[r2SCAN] tetragonal PbCuSeF (P4/nmm): electronic permittivity by r2SCAN = 9.45
[r2SCAN] orthorhombic Bi₂SiO₅ (Cmc2₁): electronic permittivity by r2SCAN = 4.55
[r2SCAN] chalcopyrite MgSiAs2 (I-42d): electronic permittivity by r2SCAN = 8.71
[r2SCAN] triclinic Be₄In₃Al₅S₁₆ (beryllium indium aluminum sulfide) (P1): electronic permittivity by r2SCAN = 4.91
[r2SCAN] monoclinic LiN₃ (lithium nitride) (C2/m): electronic permittivity by r2SCAN = 2.76
[r2SCAN] rhombohedral KRhS₂ (potassium rhodium sulfide) (R3̄m): electronic permittivity by r2SCAN = 8.72
[r2SCAN] Rb2SbBrCl4 (C2): electronic permittivity by r2SCAN = 3.59
[r2SCAN] matlockite-type BaClF (P4/nmm): electronic permittivity by r2SCAN = 2.83